DFT results

At the r²SCAN+rVV10 level, LaPdBi in F-43m shows a formation energy of -1.09 eV/atom. According to PBE, MoCrC<sub>2</sub> in P-6m2 has a formation energy of -0.02 eV/atom. According to HSE06, monoclinic Ac3AgSnS7 in P2_1 has a formation energy of -1.62 eV/atom. At the r2SCAN level, KSbF6 in R-3m shows a formation energy of -2.77 eV/atom. According to r2SCAN, Rb2HgPdF6 in I4/m has a formation energy of -2.13 eV/atom. According to r2SCAN, Sr<sub>3</sub>YV<sub>2</sub>O<sub>8</sub> in Cm has a formation energy of -3.13 eV/atom. At the r2SCAN level, ScZnGa2 in P4/mmm shows a formation energy of -0.50 eV/atom. According to r2SCAN, Sr<sub>8</sub>Cu<sub>3</sub>In<sub>4</sub>N<sub>5</sub> in Immm has a formation energy of -0.63 eV/atom. At the r²SCAN+rVV10 level, Cs<sub>3</sub>Sr<sub>2</sub>MgBi<sub>3</sub> in Cmme shows a formation energy of -0.80 eV/atom. At the r²SCAN+D4 level, Ag<sub>2</sub>S in R-3m shows a formation energy of -0.06 eV/atom. Measurements on Ag2S (α, acanthite, P21/c) find a formation enthalpy of -7.73 kcal/mol (298 K). According to r²SCAN+U, KLaBiFeO<sub>6</sub> in C2/c has a formation energy of -2.07 eV/atom. At the r²SCAN+rVV10 level, RbPd<sub>4</sub>S<sub>2</sub> in Cmmm shows a formation energy of -0.51 eV/atom. At the r2SCAN level, TiAgAu2Sn2 in I-42d shows a formation energy of -0.20 eV/atom. According to r²SCAN+rVV10, Zr5S9F2 in C2/m has a formation energy of -2.05 eV/atom. At the r²SCAN+rVV10 level, CuI<sub>2</sub>Cl<sub>4</sub> in Iba2 shows a formation energy of -0.41 eV/atom. According to r2SCAN, PtCuAl in P2/m has a formation energy of -0.65 eV/atom. At the r2SCAN level, La<sub>13</sub>Mn<sub>2</sub>Ag<sub>4</sub> in Immm shows a formation energy of -0.03 eV/atom. According to r2SCAN, RbKCaBr4 in Imma has a formation energy of -2.10 eV/atom. According to r²SCAN+D4, (SF<sub>2</sub>)(N<sub>3</sub>S<sub>3</sub>F<sub>3</sub>) in P1 has a formation energy of -0.56 eV/atom. According to r2SCAN, Li<sub>5</sub>Pd<sub>2</sub> in Ibam has a formation energy of -0.23 eV/atom. According to r²SCAN+U, CoSbOF3 in C2/m has a formation energy of -2.12 eV/atom. According to HSE06, Cs<sub>2</sub>Pt<sub>3</sub>O<sub>4</sub> in Fmmm has a formation energy of -0.76 eV/atom. According to r²SCAN+U, Al<sub>8</sub>V<sub>5</sub>O<sub>20</sub>(PO<sub>4</sub>)<sub>3</sub> in P1 has a formation energy of -2.82 eV/atom. At the PBE level, Li<sub>9</sub>VAs<sub>4</sub> in Cmm2 shows a formation energy of -0.61 eV/atom.